Calculated properties

compound & space group & case & method & remark & result \\
\hline
(0001)-oriented β-Si$_{3}$N$_{4}$ with surface concentrations of 6.0 × 10¹⁴ NH$_{2}$/cm² and 6.0 × 10¹⁴ NH/cm² & - & C atom (in C4H12NSi; bonded to 3 H and N; one of 2 alike) of the adsorbed product of the step N-H* + SiMe2(NMe2)2 → N-SiMe2(NMe2)* + HNMe2, coverage 0.67 × 10¹⁴ cm⁻² & r2SCAN+rVV10 & the product may have lower forms & C-H bond length (min) 1.09 Å; maximum C–H bond length 1.10 Å; d_C-N 1.45 Å; perpendicular height above the outermost heavy atom of the adsorbate-free substrate 2.5 Å \\
aminated m-HfO$_{2}$(001) (3.8 bridging NH$_{2}$/nm², 3.8 bridging OH/nm²) & - & etch step *Hf + *OH + HCl(g) + H2O(g) → *Hf-Cl + H2O(g) + H2O(g) (HCl turning OH into H2O, with H2O as the proton's relay), 1.06 nm² supercell & rev-vdW-DF2//r2SCAN+rVV10 & not checked against measurements; the surface is metastable, as it has a lower form & coadsorption energy of the two molecules before reaction (negative = bound) -0.72 eV; overall reaction energy at the most favorable site found, separated reactants to separated products 0.70 eV \\
gaseous Zn(OH)(dmap) & - & name: (1-dimethylamino-2-propoxo)(hydroxo)zinc & ωB97M-V without VV10//ωB97X-D3(BJ) & not checked against measurements & isotropic static electronic polarizability 15.0 Å3 \\
aqueous cleavage of the Si-C bond of Si(OH)3-CH2NH2 (a cluster model of a low-k film, as made or after a plasma) by OH⁻ & - & microsolvated by 3 extra waters, 1 mol/L etchant, associative route & ωB97M-V/SMD//B3LYP-D4 & this method missed its lab check & Gibbs free energy of activation ΔG‡ at 25 °C for the greatest climb from the reactants or any previously reached minimum 100.4 kJ mol⁻¹; log10 k (Eyring, per bond, k in s⁻¹, 25 °C, 1 M etchant) -4.8; log10 k$_{Eyring}$ (second order, per bond, k in L mol⁻¹ s⁻¹, dilute limit, 25 °C) -3.0 \\
a-In-Ga-O (In:Ga = 2:1) containing an O_i defect & - & local structure when q = 0: peroxide unit, O–Ga/O–In = 1.88/2.39 Å for one O and 1.90/2.23 Å for the other & r²SCAN & a learned potential made the glass; not checked against measurements, and a related check on crystals missed; a single hole may be bound too weakly; one site in one model; a lower form of another sort isn't counted & effective two-electron correlation energy (U_eff) -0.78 eV \\
WC (tungsten monocarbide) & P$\bar{6}$m2 & Co$_{i}$ diffusion & HSE06 on r2SCAN geometries & not checked against measurements; a hybrid on so coarse a k-mesh is unreliable in a metal & migration barrier within the (001) plane 3.24 eV \\
amorphous In-Zn oxide (In:Zn = 1:3) & - & O atom (bonded to 4 Zn; 3.85 Å from the defect) at interstitial H (charge +1; as a hydroxyl; nearest metals Zn at 2.3 Å, In at 2.7 Å, Zn at 2.7 Å, Zn at 2.8 Å and In at 2.8 Å) & r²SCAN & not checked against measurements; a learned potential made the glass; without the cell's charged background, about 0.2 eV higher per unit of positive charge; with the core hole its sign may differ & initial-state oxygen 1s core-electron binding energy minus its mean value in the film without defects 0.14 eV; O 1s binding energy shift in the initial-state approximation, relative to the same atom without the defect 0.12 eV \\
gas-phase reaction SiCl2(CH3)2 → SiCl(CH2)(CH3) + HCl & - & - & transition-state theory on ωB97M(2)//PBE0-D3(BJ) with Lindemann falloff & the same calculation in ωB97M-V missed its lab check on main-group rates; the saddle lies below the separated products & log10 k (s⁻¹) at 300 °C in 100 Pa N$_{2}$ -16.2 \\
CNH$_{2}$ on Ni(111) & - & - & rev-vdW-DF2 & this method missed its lab check & formation energy (gas-phase references: CH$_{4}$, NH$_{3}$, H$_{2}$) 0.91 eV \\
amorphous SiO$_{2}$ surface bearing 4.1 OH groups per nm² & - & MoO2Cl2 adsorbed on a full inhibitor layer of butylphosphonic acid (bound by BuPO3H2 + OH* → PC4H10O3* + H2O; 3.4 per nm²), surface cell area 1.45 nm² & transition-state theory on HSE06-D3(BJ)//r2SCAN+rVV10 & not checked against measurements; one patch of a glass that a learned potential made; the slab has a lower form; with estimated vibrations & Arrhenius desorption activation energy of the intact molecule at 400 °C 0.76 eV; log10 k$_{des}$ (k$_{des}$ in s⁻¹) for desorption of the intact molecule at 250 °C 9.9; log10 k$_{des}$ (k$_{des}$ in s⁻¹) for desorption of the intact molecule at 400 °C 11.6; log10 k$_{des}$ (k$_{des}$ in s⁻¹) for desorption of the intact molecule at 550 °C 12.6 \\
Al(CH$_{3}$)F$_{2}$* → AlF$_{2}$* + CH$_{3}$* on Al/Ni-terminated NiAl(110) & - & - & harmonic transition-state theory on r2SCAN+rVV10//rev-vdW-DF2 & the same calculation in rev-vdW-DF2 missed its lab check on barriers & log₁₀ of the forward rate constant k$_{f}$ (s⁻¹) at 200 °C 3.1; log₁₀ of the forward rate constant k$_{f}$ (s⁻¹) at 300 °C 4.8; log₁₀ of the forward rate constant k$_{f}$ (s⁻¹) at 400 °C 6.0; 300 °C reverse rate constant per site at unit coverages, log10(k/s⁻¹) 9.5; log10 of the reaction probability per gas-surface collision at 300 °C 0.0 \\
the gas-phase dissociation SF5Cl⁺ → SF5⁺ + Cl & - & - & ωB97M-V//ωB97X-D3(BJ) & not checked against measurements & 0 K dissociation energy 0.27 eV \\
diamond (carbon) & - & C self-interstitial (C$_{i}$), charge -2, atom: C with 3 C at 1.33 to 1.40 Å, bonded to the defect's own C & r2SCAN ΔSCF & such values missed their lab check & C 1s binding energy shift with respect to the pristine bulk -7.02 eV; initial-state component of the carbon 1s XPS chemical shift, referenced to the defect-free host -6.58 eV; screening contribution to the C 1s binding-energy shift with respect to the pristine crystal -0.44 eV \\
4H-carborundum & - & carbon divacancy (VC–VC), 4H structure, charge state 0, at the carbon site coordinated by 4 silicon atoms at 1.89 Å & r²SCAN & such values missed their lab check; the frozen core may make Si's shifts 10 to 20% too large & initial-state shift in Si 2p core-electron binding energy (ΔCEBE) from its perfect-crystal value, for a single atom 1.1 Å from the defect center -0.57 eV; initial-state Si 2p core-level binding-energy shift relative to the perfect crystal, averaged over 2 atoms 2.4 Å from the defect center -0.43 eV; Si 2p binding energy shift from the defect-free crystal in the initial-state approximation, for one atom 2.5 Å from the defect centre (lower value of 2 site types at this distance) 0.56 eV; initial-state ΔE$_{B}$(Si 2p) w.r.t. perfect crystal (one atom at r = 2.5 Å from defect center, higher-valued of 2 site types at this r) 0.66 eV; Si 2p binding energy shift from the defect-free crystal in the initial-state approximation, for one atom 3.3 Å from the defect centre (lower value of 2 site types at this distance) -0.45 eV; initial-state ΔE$_{B}$(Si 2p) w.r.t. perfect crystal (one atom at r = 3.3 Å from defect center, higher-valued of 2 site types at this r) 0.60 eV \\
dissociative electron attachment to gas-phase CHF$_{2}$OCH$_{3}$ yielding H⁻ and CHF$_{2}$OCH$_{2}$ & - & parent molecule: difluoromethyl methyl ether & PBE0-D3(BJ)//ωB97X-D3(BJ) & not checked against measurements & thermodynamic threshold (T = 0 K) 3.50 eV \\
MgF$_{2}$ (110) surface & - & reaction Mg* + 2 F* + 2 HCl(g) → Mg vacancy + MgCl2(g) + 2 HF(g) at a top Mg atom (originally bonded to 5 F), 1.58 nm² supercell & RPBE//r2SCAN+rVV10 & r2SCAN+rVV10 missed its lab check on which materials etch & total reaction energy per atom removed 4.03 eV \\